Computed values

* Mg3TeSe2 (space group #36): DFT (PBEsol) volume 28 Å³ per atom
* Ru2GeSi (space group P21), (001) surface, 14.5 Å film: DFT (r2SCAN) (remark: doubtful: it includes the strain energy of another functional's geometry) surface energy 2.3 J/m²
* Ga6Se3Te2S, neutral Te antisite on the Se site (site 1 of 2) in a sheet, 36-site supercell: PBE0@PBE (remark: doubtful) electron affinity 2.9 eV
* TiSSe (space group #164), ultrathin sheet, 2 ML: DFT-LDA ionization potential 6.4 eV
* beta1-NiZn(1 1 0) slab (space group #123), 9.4 Å thick film: RPBE work function 4.3 eV
* LaPd2Zn (space group #194), neutral Zn-site vacancy, 32-site supercell: DFT (PBEsol) mean outward shift of the defect site's first shell of neighbours -0.022 Å, largest shift of a host atom 0.044 Å
* CuAl3 (space group #164): rSCAN density of states within about 0.2 eV of the Fermi level 0.308 states/eV per atom, mean Fermi velocity 10.56 10⁵ m/s
* orthorhombic ruthenium diboride, neutral C interstitial defect, 24-atom host supercell, B-rich regime: LAK (remark: doubtful: it includes the strain energy of another functional's geometry) defect formation energy 6.0 eV
* Ga2AlN2P (space group #156): PW91 density of states within about 0.4 eV of the Fermi level 0.066 states/eV per atom
* InAlAsSb (space group #6): DFT (PBE) lattice constant a 7.593 Å, lattice constant b 4.374 Å, lattice constant c 7.600 Å, density 4.726 g/cm³, mean distance to the nearest neighbour 2.607 Å, β of the conventional cell 109.6 °
* divanadium nitride (space group #141): DFT (PBEsol) volume 10 Å³ per atom
* SnSe2 (space group I-42d), (110) surface, 22.3 Å film: HSE06@PBE computed smallest direct gap 1.963 eV [measured: SnSe2 (phase not stated): smallest direct gap = 1.97 eV (single crystal, 77 K, allowed direct transitions, n-type, optical absorption)]